Simulation summary

hydroxylated (0001) surface of hexagonal La2O3 with 10.0 OH groups per nm², surface O atom (bonded to H and 2 La, and to C of the adsorbate; donating an H bond to O; 0.1 Å above the adsorbate-free surface's top heavy atom) beside intact adsorbed HCOOH, 0.83 nm⁻² coverage
functional: HSE06 ΔSCF on r2SCAN+rVV10 geometries
remark: its lab check passed, but had no case like this; one of several forms of this termination; the surface is metastable, as it has a lower form; the substrate's O line converged slowly; at best metastable, as a reacted form is lower; a bond of the surface opens; a little less sure, as it converged slowly
core-level O 1s binding-energy shift (relative to the substrate's own line): 4.15 eV

InAlP2 (P-4m2) with Zn on 12.5% of the Al sites (1.4×10²¹ cm⁻³), ordered alloy, periodic array of neutral dopants, at the undoped r2SCAN lattice, no spin-orbit coupling
functional: LAK on r2SCAN geometries
remark: not checked against measurements
number of free holes per dopant: 1

reaction Rh(C2H4)2(acac)* → Rh(CH3C(O)CHC(CH2)O)(C2H4)2* + H* on Rh(111) precovered with 5.7 NH per nm², 1.57 nm² cell, acac: acetylacetonate
functional: harmonic transition-state theory on RPBE//rev-vdW-DF2
remark: the barrier may be far too high, as the path may not begin at the reactant's lowest pose; may be too fast, as any rise to the separated fragments isn't counted; the reactant is unbound in this method, so this means little
log10 of the forward rate constant in s⁻¹ (200 °C): -18.6
log10 of the forward rate constant in s⁻¹ (300 °C): -13.5
log10 of the forward rate constant in s⁻¹ (400 °C): -9.9

a-InGaO (In:Ga = 1:1), O atom (bonded to 1 In and 2 Ga at 1.84 to 2.20 Å), pristine, quenched model 6
functional: DFT (r2SCAN)
remark: such values missed their lab check; a learned potential made the glass
quadrupole coupling C_Q of ¹⁷O: -6.01 MHz
field-gradient asymmetry η: 0.62

monoclinic HfO2 (space group #14), Ba_Hf–S_O complex, charge +1, spin 1/2, on the O site with 3 Hf at a mean 2.08 Å, about C1 symmetry, nucleus: S with 2 O at 1.66 to 2.02 Å, 3 Hf at 2.48 to 3.21 Å and 1 Ba at 2.84 Å, part of the defect and with the most spin
functional: hybrid DFT (HSE06)
remark: this charge is never the stable one
net spin on the atom (in its Voronoi cell): 0.501 electrons
net s spin on the atom (in its PAW sphere): 0.045 electrons
net p spin on the atom (in its PAW sphere): 0.306 electrons
net d spin on the atom (in its PAW sphere): 0.011 electrons

Si vacancy close to the SiO2/strained Si0.75Ge0.25(110) interface (in-plane lattice constant of Si), d = 0.8 Å from interface 1 into Si0.75Ge0.25, O_1Si_3 coordination, Fermi level at the Si0.75Ge0.25 valence-band maximum, Si reference
functional: DFT (r2SCAN)
remark: one site in one model; includes a wider rearrangement of the stack; a charge may be bound only by the small cell; not checked against measurements
formation energy (charge 0): 2.26 eV

aqueous reaction with reactants H2O and AlCl2(SbH2)(H2O) and products AlCl2(OH)(H2O) and SbH3, 1 mol dm⁻³ in pure water, undissociated forms, no explicit solvent
functional: ωB97M-V/C-PCM//B3LYP-D4
remark: checked against only a few measurements
Gibbs energy of reaction at 25 °C: -85.9 kJ/mol

gaseous Mo(SiH3)F5, name: pentafluoro(silyl)molybdenum
functional: binary-encounter-Bethe (BEB) theory on G0W0 levels//ωB97X-D3(BJ)
remark: not checked against measurements
electron-impact ionization rate coefficient (Maxwellian electrons, kT = 2 eV): 1e-16 m³/s
electron-impact ionization rate coefficient (Maxwellian electrons, kT = 3 eV): 1.2e-15 m³/s
electron-impact ionization rate coefficient (Maxwellian electrons, kT = 5 eV): 1.1e-14 m³/s
electron-impact ionization rate coefficient (Maxwellian electrons, kT = 10 eV): 7.3e-14 m³/s

clean RuAl(110) surface with an adsorbed Ta_3 cluster, most stable structure located, not reacted with the substrate
functional: r2SCAN+rVV10
remark: this method missed its lab check; the program warned about an electronic state; the slab's magnetism may be an artefact
binding energy per atom against isolated adatoms (positive if bound): -0.08 eV
energy to detach one atom as an isolated adatom: 0.29 eV
energy per atom relative to the bulk metal: 0.84 eV
binding energy per atom against free atoms (positive if bound): 7.46 eV

amorphous Ga-Zn oxide (Ga:Zn = 1:2), O atom (neighbours Ga at 1.84 Å (which has 4 O), Zn at 1.87 Å (4 O), Zn at 1.99 Å (4 O); 2.63 Å from the defect) at an O vacancy (charge +2; the missing O was bonded to 1 Ga and 2 Zn; nearest metals Zn at 2.1 Å, Ga at 2.5 Å, Zn at 2.5 Å, Ga at 2.6 Å and Ga at 3.7 Å)
functional: r2SCAN with half a core hole
remark: such values missed their lab check; a learned potential made the glass
shift of the onset of the O K-edge absorption (relative to the same atom without the defect): 0.14 eV
shift of the centroid of the O K-edge absorption (relative to the same atom without the defect): -0.12 eV

amorphous In-Ga-Zn oxide (In:Ga:Zn = 1:2:1), O atom (bonded to 2 Ga and 1 Zn; 2.80 Å from the defect) at an O vacancy holding one H (charge -1; as H on metal; the missing O was bonded to 2 In, 1 Ga and 1 Zn; nearest metals Zn at 1.9 Å, In at 2.3 Å, In at 2.3 Å, Ga at 2.5 Å and In at 3.4 Å)
functional: LAK on r2SCAN geometries
remark: such values missed their lab check; a learned potential made the glass; it may ionize in a larger cell; metals trap two of the electrons, and in HSE06 such forms are almost never as stable as charge +1
quadrupole coupling C_Q of ¹⁷O: 5.71 MHz

NiCl2* → NiCl* + Cl* over Ni-terminated δ-Ni2Si(100) (axes b < a < c) in the presence of 11.5 H per nm², simulation cell of 1.05 nm² in the surface plane
functional: harmonic transition-state theory on RPBE//rev-vdW-DF2
remark: the layer rearranges into a higher form than its reference, and a lower one may exist
log10 of the backward rate constant in s⁻¹ (300 °C, per site at unit coverages): 6.7

reaction Co(iPr-dad)2(g) + 2/3 Si3H8(g) → CoSi2(s) + 4 CH3CCH(g) + 4 HCN(g) + 26/3 H2(g), iPr-dad: 1,4-diisopropyl-1,4-diazabutadiene
functional: ωB97M-V with measured sublimation enthalpies and rev-vdW-DF2's formation energy of the solid
remark: this method missed its lab check
reaction enthalpy at 298 K: 11.82 eV

a shorted capacitor of tetragonal (P42/nmc) ZrO2 (100) between Ru(0001) electrodes, 8 cation planes thick, clamped to the polar phase's lattice, pseudocubic indices, fourfold axis in the plane along the polar phase's long axis, hcp Ru strained to fit the film, abrupt single-domain model, at the narrower of its two interfaces
functional: r2SCAN+rVV10
remark: not checked against measurements; the electrode is strained by up to 5.5%; the film's middle turned polar; the film reconstructed here
areal density of contacts from the film's O to the electrode's Ru: 10.0 per nm²
shortest length of contacts from the film's O to the electrode's Ru: 1.97 Å
mean length of contacts from the film's O to the electrode's Ru: 2.12 Å
areal density of contacts from the film's Zr to the electrode's Ru: 27.5 per nm²
shortest length of contacts from the film's Zr to the electrode's Ru: 2.87 Å
mean length of contacts from the film's Zr to the electrode's Ru: 3.36 Å

Bi at the [-111] Σ13 (431) symmetric tilt grain boundary in bcc Mo, area per solute atom of 1.01 nm²
functional: DFT (r2SCAN)
remark: this method missed its lab check
segregation energy from a substitutional site in bulk Mo (negative if bound) (most stable site): -1.34 eV

alpha-Al2O3 (space group R-3c), Pt on Al's site, charge -2, spin 1/2, about C1 symmetry
functional: r2SCAN on HSE06 geometries
remark: this charge is never the stable one
net spin on all the Al atoms: 0.02 electrons
net spin on all the O atoms: 0.28 electrons
net spin on all the Pt atoms: 0.70 electrons